DFT results

Within r²SCAN, monoclinic LuO6TaTi(1 2 0) surface in P2_1/c is found to have an E_surf of 1.34 J m⁻².